First-principles data

MACE-MPA-0+D3(BJ) (machine-learned potential) predicts that InAlAsSb (space group Pmm2, no. 25) (+1.2% [001] uniaxial strain) has an E(ε) − E(0) of 0.486 meV atom⁻¹ and a σ_uniaxial (tensile > 0) of 0.466 GPa.